Simulation summary

formula & symmetry & system & theory & remark & result \\
\hline
Si(100) 2×1 with both atoms of every dimer bearing one F & - & etch step (*Ge)SiF3 + *Ge-F → *Ge + *Ge + SiF4(g) (SiF4 leaving, with a neighbour's F; once the site has reacted with 2 F2; Ge in place of two of the site's Si neighbours), 1.18 nm² surface cell & r2SCAN+rVV10 & not checked against measurements & reaction energy (to the adsorbed products, before desorption) -0.51 eV \\
surface obtained from bare rutile SnO$_2$(110) by removing 1.6 O per nm² and incorporating 2 Cl for every O lost & - & 1.29 nm² surface cell & rev-vdW-DF2//r2SCAN+rVV10 & sensitive to the slab's thickness & shift of the vacuum level from the unmodified surface (against the potential deep in the slab) 0.27 eV \\
ZrO$_2$:Er (Pca2₁, 6.25% cation-site substitution, 1.56% of O sites vacant for charge balance) & - & (111) thin film under 0% biaxial strain, one quasirandom Zr$_{30}$Er$_2$O$_{63}$ supercell & r2SCAN meta-GGA & not checked against measurements & lattice constant a 5.290 Å; lattice constant b 5.087 Å; lattice constant c 5.130 Å \\
gaseous SnFCl3 & - & name: trichlorofluorotin & binary-encounter-Bethe (BEB) theory on Hartree-Fock orbitals with an ωB97M-V threshold & not checked against measurements & electron energy at the peak of the ionization cross section 77 eV \\
wurtzite-type Al$_{0.83}$Sc$_{0.17}$N with indium substituted on 16.7% of the cation sites & - & zero stress, single Al$_{32}$Sc$_8$In$_8$N$_{48}$ SQS, homogeneous polarization switching via the nonpolar h-BN-like phase & DFT-LDA & the same calculation in r2SCAN+rVV10 missed its lab check; real films switch at far lower fields & intrinsic coercive field from the path's steepest slope (forward) 22.6 MV/cm; intrinsic coercive field from the path's steepest slope (backward) 22.8 MV/cm \\
vacuum-separated ZrO$_2$ (112) slab containing 3 cation planes and constructed from the tetragonal structure (space group P42/nmc) & - & indexing cell: 3.6 × 3.6 × 5.2 Å, adsorbates: none, symmetry: constrained & r2SCAN+rVV10 & not checked against measurements; keeps its phase only while its symmetry is held & spacing between cation layers 1 and 2 (counted from the surface, mean of both faces) 1.703 Å \\
zinc-blende GaAs & F-43m & interstitial H, with the pure elements as reservoirs & r2SCAN with HSE06 band edges & not checked against measurements & formation energy with Fermi level in mid gap 1.43 eV; most stable charge with Fermi level in mid gap 1 e \\
atomic O adsorbed on α-cristobalite SiO2(101) with 4.9 Si-CH3 per nm² & - & coverage of 0.61 × 10¹⁴ cm⁻² & r2SCAN+rVV10 & not checked against measurements; at best metastable, as a reacted form is lower in r2SCAN+rVV10 & adsorption energy (negative if bound) -0.21 eV; adsorption energy (against half a free O2 molecule) 2.62 eV \\
wurtzite-type Al$_{0.67}$Sc$_{0.33}$N with gallium substituted on 16.7% of the cation sites & - & ε = +2% (biaxial), (0001) film, Al$_{24}$Sc$_{16}$Ga$_8$N$_{48}$ SQS supercell, collective wurtzite-to-wurtzite inversion via the layered-hexagonal geometry & r2SCAN+rVV10 & not checked against measurements & switching barrier 152.8 meV per formula unit; energy of the reversed state relative to the start, with the dopants left in place 2.7 meV per formula unit \\
C$_2$H$_2$(ads) → 2 CH(ads) on Rh(211) & - & - & r2SCAN+rVV10//rev-vdW-DF2 & not checked against measurements; the slab's lower magnetic state isn't used & reaction energy (each species adsorbed separately) -0.42 eV \\
gaseous CuCp(SMe2) & - & name: (cyclopentadienyl)(dimethyl sulfide)copper & ωB97M-V//ωB97X-D3(BJ) & not checked against measurements; the double hybrid and the other functionals disagree; spin-contaminated & anion vertical detachment energy (the anion is in loosely held pieces) 3.01 eV \\
MgO & Fm-3m & interstitial Mn, with the pure elements as reservoirs & HSE06 hybrid DFT & a lower state may be missing; the guest may have taken a host atom's site; a hybrid suits this metal reservoir poorly; not checked against measurements & formation energy with Fermi level at valence band top (charge +4) -0.97 eV \\